Within detailed balance with unit sticking on r²SCAN+rVV10//rev-vdW-DF2, cyclo[CH2CH2CH2CHCH] adsorbed on Ru(10-15) (remark: the same calculation in rev-vdW-DF2 missed its lab check on binding energies) is found to have a log10 of the desorption rate constant in s⁻¹ at 200 °C of -6.6, a log10 of the desorption rate constant in s⁻¹ at 300 °C of -2.4 and a log10 of the desorption rate constant in s⁻¹ at 400 °C of 0.6.